Compound; Symmetry; System; Functional; Remark; Result
the gas-phase dissociative electron attachment e⁻ + GeCl2(NMe3) → GeCl(NMe3) + Cl⁻; -; -; PBE0-D3(BJ)//ωB97X-D3(BJ); not checked against measurements; thermochemical threshold Eth(0 K) 0.62 eV
fluorine-passivated Si₀.₅Ge₀.₅(100)-2×1 surface with a single F bonded to every dimer atom; -; "etch step (*Si)2SiF2 + HF(g) → (*Si)SiF3 + *SiH (HF breaking the Si-Si back bond; once the site has reacted with 1 F2), Si site with initial bond lengths Si–F 1.59 and 1.59 Å, Si–Si 2.33 and 2.34 Å, cleavage of the 2.34 Å bond, 1.22 nm² surface cell"; r²SCAN+rVV10; one random arrangement of the alloy; "vibrational zero-point correction to ΔE‡ with respect to the pre-reaction adsorption complex -0.11 eV; ZPE correction to the transition-state energy relative to the separated reactants -0.04 eV; ZPE correction to the reactant adsorption energy 0.07 eV; ZPE correction to the reaction energy (separated reactants → product) 0.04 eV"
amorphous Ga-Zn oxide (Ga:Zn = 1:5); -; "hydroxyl's O at interstitial H (charge -1; with two electrons trapped on metals)"; HSE06 ΔSCF on r²SCAN geometries; "a learned potential made the glass; without the cell's charged background, about 0.2 eV higher per unit of positive charge; some sites may ionize in a larger cell; most sites include a lasting rearrangement of the glass; most sites are probably less stable than at charge +1"; "O 1s BE shift vs. the defect-free film's O mean (average of 8 sites) 1.31 eV; lowest O 1s core-level shift among 8 sites, relative to the mean O 1s binding energy of the defect-free film 0.41 eV; shift in O 1s core-electron binding energy (ΔCEBE) from the O average of the film without defects, maximum of 8 sites 2.02 eV"
SiO2 on Si(110); -; "Si atom (bonded to 1 H at 1.70 Å and 4 Si at 2.33 to 2.54 Å; bonded to the added H; 6.8 Å into the Si from the interface) at interstitial H (charge -1; 8.2 Å into the Si from the interface) in a stack"; HSE06 ΔSCF; "atoms' shifts narrowly missed their lab check; one small model of the interface; the frozen core made Si's shifts 12% too large in test molecules"; Si 2p core-level shift relative to the same atom in the defect-free structure -0.48 eV
tetragonal NbAs (niobium monoarsenide); I4₁md; free-standing 0.96 nm diameter [110] nanowire, 20 atoms per unit cell, composition Nb₁₀As₁₀; PBEsol on rescaled r²SCAN geometries; "this method missed its lab check on elements' work functions; partly reconstructed from the ideal cut"; work function 4.25 eV
dissociation of gaseous Ni(CO)(PF₃)⁻ into Ni(CO)⁻ and PF₃; -; -; ωB97M-V//ωB97X-D3(BJ); "not checked against measurements; the double hybrid and the other functionals disagree"; dissociation energy D_0 1.78 eV
polar Pca2₁ phase of Hf₀.₅Zr₀.₅O₂ with 18.8 cat.% Tm and compensating vacancies on 4.69% of O sites; -; zero pressure, one Hf₁₃Zr₁₃Tm₆O₆₁ SQS; r²SCAN+rVV10; "not checked against measurements; the polar phase is strongly distorted"; "arithmetic mean of the Voigt and Reuss bulk moduli 214 GPa; isotropic aggregate shear modulus, (GV + GR)/2 90 GPa"
gas-phase dipolar dissociation InCl₂(NiPr₂) + e⁻ → InCl₂⁻ + NiPr₂⁺ (rearranged) + e⁻; -; -; PBE0-D3(BJ)//ωB97X-D3(BJ); not checked against measurements; thermochemical threshold Eth(0 K) 4.23 eV